{"compound": "Pd2AuAg2In2", "space_group": "C2/m", "system": "(100) facet, film thickness 4.6 Å", "method": "optPBE-vdW", "workfunction [eV]": 4.35}